First-principles data

Within r2SCAN on a learned potential's paths, Sr migration by the vacancy mechanism in SrCuSi4O10 (P4/ncc) (charge: 2, path: the easiest that leads in all three directions) is found to have a migration barrier in all three directions of 5.03 eV.

Within r2SCAN+U on a learned potential's paths, Ag_i diffusion in 2H-silver cobalt oxide (ion charge: 1, path: the easiest that leads in all three directions) is found to have a migration barrier in all three directions of 5.69 eV.

Br migration by the vacancy mechanism in Zn2(TeO3)Br2 (Pccn) (charge: -1, path: the easiest that leads in all three directions) was studied in r2SCAN+rVV10 on a learned potential's paths, where its migration barrier in all three directions equals 3.87 eV.

S vacancy migration in 1T-hafnium disulfide (ion charge: -2, path: the easiest that leads in all three directions) was studied in r2SCAN+rVV10 on a learned potential's paths, where its migration barrier in all three directions equals 2.28 eV.

O vacancy migration in ordered Hf0.5Zr0.5O2 (Cmmm) (ion charge: -2, path: the easiest that leads in all three directions) was studied in r2SCAN on a learned potential's paths, where its migration barrier in all three directions equals 1.16 eV.

Ba vacancy migration in barium strontium tantalum oxide (Ba3SrTa2O9) (P6_3/mmc) (ion charge: 2, path: the easiest that leads in all three directions) was studied in r2SCAN on a learned potential's paths, where its migration barrier in all three directions equals 2.52 eV.

Within r2SCAN on a learned potential's paths, O vacancy migration in lakargiite (calcium zirconate) (ion charge: -2, path: the easiest that leads in all three directions) is found to have a migration barrier in all three directions of 0.63 eV.

Within r2SCAN on a learned potential's paths, O vacancy migration in strontium zirconium oxide (Sr2Zr7O16) (R-3) (ion charge: -2, path: the easiest that leads in all three directions) is found to have a migration barrier in all three directions of 2.22 eV.